Calculated properties

crystal, method, remark, energy of reaction with all species adsorbed separately [eV]
OH* → H* + O* on Ru(0001), rev-vdW-DF2, not checked against measurements, -0.73